{"compound": "(101̄0) Zr₂Fe₃Ni surface", "space_group": "P6₃/mmc", "method": "r²SCAN", "work function Φ [eV]": 3.7}
{"compound": "(001) TiAl₂ surface", "space_group": "C2/m", "method": "PBEsol", "work function Φ [eV]": 4.5}
{"compound": "(0001) Zr₂O surface", "space_group": "P3̄m1", "method": "r²SCAN", "work function Φ [eV]": 4.0}
{"compound": "(0001) TiPd₃ surface", "space_group": "P6₃/mmc", "method": "r²SCAN", "work function Φ [eV]": 4.9}
{"compound": "NdCo9Si4", "space_group": "I4/mcm", "system": "(001) surface", "method": "r²SCAN", "work function Φ [eV]": 3.5}
{"compound": "(0001) V₂Mo₄N₇ surface", "space_group": "P6₃/mcm", "method": "r²SCAN", "work function Φ [eV]": 3.2}
{"compound": "(110) TaIrAs surface", "space_group": "Pnma", "method": "r²SCAN", "work function Φ [eV]": 4.8}
{"compound": "(100) AuAl surface", "space_group": "P2₁/m", "method": "LDA", "work function Φ [eV]": 4.8}
{"compound": "(101̄3) Zr₂BN surface", "space_group": "P6₃/mmc", "method": "r²SCAN", "work function Φ [eV]": 3.5}
{"compound": "(0001) Ti₃V₂As₃ surface", "space_group": "P6₃/mcm", "method": "r2SCAN+rVV10", "work function Φ [eV]": 3.7}
{"compound": "NbFe2", "space_group": "Fd-3m", "system": "(331) surface", "method": "r²SCAN", "work function Φ [eV]": 3.9}
{"compound": "(301) TiMo₂B₂ surface", "space_group": "P4/mbm", "method": "r²SCAN", "work function Φ [eV]": 4.2}
{"compound": "(110) RuGaAl surface", "space_group": "I4mm", "method": "r²SCAN", "work function Φ [eV]": 4.4}
{"compound": "(221) Mg₂NiPt surface", "space_group": "Fm3̄m", "method": "r²SCAN", "work function Φ [eV]": 3.9}
{"compound": "VW", "space_group": "Pm-3m", "system": "(210) surface", "method": "r²SCAN", "work function Φ [eV]": 4.2}
{"compound": "(0001) CsHf₂PTe₂ surface", "space_group": "P3̄m1", "method": "r2SCAN+rVV10", "work function Φ [eV]": 2.0}
{"compound": "Cs6Cu3FeTa2Se4S8", "space_group": "Fddd", "system": "(011) surface", "method": "r²SCAN", "work function Φ [eV]": 3.4}
{"compound": "(130) Fe₃Al₂Si₄ surface", "space_group": "Cmcm", "system": "spin polarization neglected", "method": "r²SCAN", "work function Φ [eV]": 4.7}
{"compound": "(111) V₅B₆ surface", "space_group": "Cmmm", "method": "r²SCAN", "work function Φ [eV]": 4.6}
{"compound": "(010) NiPd₂Hg₂Al₂ surface", "space_group": "Cmmm", "system": "spin polarization neglected", "method": "r²SCAN", "work function Φ [eV]": 4.3}
{"compound": "(110) Ti₅O₄ surface", "space_group": "I4/m", "method": "r²SCAN", "work function Φ [eV]": 2.8}
{"compound": "(101̄0) Ta₂GeC surface", "space_group": "P6₃/mmc", "method": "r²SCAN", "work function Φ [eV]": 4.0}
{"compound": "(101) Sr₂NbO₄ surface", "space_group": "I4/mmm", "method": "r2SCAN+rVV10", "work function Φ [eV]": 2.6}
{"compound": "(303̄1) HfTi₂ surface", "space_group": "P6/mmm", "method": "r²SCAN", "work function Φ [eV]": 3.3}